| formula | space group | system | method | remark | result |
|---|---|---|---|---|---|
| Tl₂ZnSnS₄ | I4̄2m | - | HSE06 hybrid DFT | - | theoretical band gap 1.27 eV |
| melilite-type Ho₂Be₂SiO₇ | - | temperature: 300 | Boltzmann equation in the hybrid HSE06 | - | mean lattice thermal conductivity at 300 K by the Boltzmann equation in HSE06 7.11 W/(m K); lattice thermal conductivity in its worst direction at 300 K by the Boltzmann equation in HSE06 6.44 W/(m K); ratio of the best direction's lattice thermal conductivity to the worst's at 300 K by the Boltzmann equation in HSE06 1.31; mean width of the phonons, as a share of their frequency, at 300 K by the Boltzmann equation in HSE06 1.78 %; share of the lattice thermal conductivity that is tunnelling between modes at 300 K by the Boltzmann equation in HSE06 7.89 % |
| Ca₂P₂Se₆ | P2₁/c | temperature: 300, bands: hse06, carriers: electrons, doping: 19 | r2SCAN's bands fitted to HSE06's (with spin-orbit coupling) | - | band gap of the bands used, in HSE06 with spin-orbit coupling 3.16 eV |
| TiPo | P6₃/mmc | - | r2SCAN meta-GGA | - | density 8.14 g/cm³; energy above competing phases 141 meV/atom; cohesive energy 3.81 eV/atom; states at Fermi level 0.69 per eV per atom |
| Zr6N5 | C2/m | - | r2SCAN, for the best-conducting or the mean polarisation | above a zero of ε1 at 3.88 eV that is too damped to count | energy of the lowest plasmon for the best-conducting or the mean polarisation 15.23 eV |
| LaPN₂ | C2/c | - | strained cells' levels (r2SCAN, without spin-orbit coupling) | - | holes' deformation potential 1.7 eV |
| Sc₃IrAg₂ | P3̄m1 | - | r2SCAN meta-GGA | - | volume 18.6 Å³/atom |
| MgRh6As4 | P-6m2 | - | r2SCAN meta-GGA | - | shear modulus 56 GPa; Young's modulus 154 GPa |